{"compound": "ordered Zr3In0.75Ga0.25", "space_group": "P4/mmm", "system": "neutral In vacancy defect (Vac_In) (site 2 of 2), 32 atoms per supercell, pure elements as reference", "method": "PET-OMat-S (machine-learned potential)", "E_f [eV]": 3.27}
{"compound": "Ti2Sn3Se10", "space_group": "P-1", "method": "rVV10", "DOS within ~0.4 eV of EF [states/eV per atom]": 0.421}